Calculated properties

SnSi2O6 (C2), +2.4% biaxial strain in the (100) plane / HSE06@PBE / theoretical band gap Eg: 5.21 eV